{"formula": "monoclinic Ca4GdO(BO3)3", "sg": "No. 8", "xc": "r2SCAN+rVV10", "isotropic shear modulus [GPa]": 43.4, "isotropic Young's modulus [GPa]": 115, "isotropic Poisson's ratio": 0.328, "elastic constant C11 [GPa]": 178, "elastic constant C12 [GPa]": 72.7, "elastic constant C13 [GPa]": 89.3}
{"formula": "NaCl-type YbSe", "xc": "RPBE", "isotropic shear modulus [GPa]": 34.6, "isotropic Young's modulus [GPa]": 81.8, "isotropic Poisson's ratio": 0.182, "elastic constant C11 [GPa]": 109, "elastic constant C12 [GPa]": 9.9, "elastic constant C13 [GPa]": 9.9}
{"formula": "Ta2AlC MAX phase", "expt.": "shear modulus = 121 GPa (211 MAX phase), Young's modulus = 292 GPa (211 MAX phase), Poisson's ratio = 0.2 (211 MAX phase)", "xc": "HSEsol", "isotropic shear modulus [GPa]": 134, "isotropic Young's modulus [GPa]": 332, "isotropic Poisson's ratio": 0.240, "elastic constant C11 [GPa]": 363, "elastic constant C12 [GPa]": 138, "elastic constant C13 [GPa]": 137}
{"formula": "rock-salt CsF", "sg": "No. 225", "expt.": "shear modulus = 9.61 GPa (NaCl structure, polycrystal, 298 K, Voigt-Reuss-Hill average of single-crystal constants, from single-crystal elastic constants), Young's modulus = 25.41 GPa (NaCl structure, polycrystal, 298 K, Voigt-Reuss-Hill average of single-crystal constants, from single-crystal elastic constants), Poisson's ratio = 0.323 (NaCl structure, polycrystal, 298 K, Voigt-Reuss-Hill average of single-crystal constants, from single-crystal elastic constants), C11 = 44.06 GPa (NaCl structure, single crystal, 298 K, adiabatic, ultrasonic), C12 = 13.8 GPa (NaCl structure, single crystal, 298 K, adiabatic, ultrasonic)", "xc": "DFT-r2SCAN", "isotropic shear modulus [GPa]": 10.7, "isotropic Young's modulus [GPa]": 28.2, "isotropic Poisson's ratio": 0.319, "elastic constant C11 [GPa]": 51.1, "elastic constant C12 [GPa]": 13.4, "elastic constant C13 [GPa]": 13.4}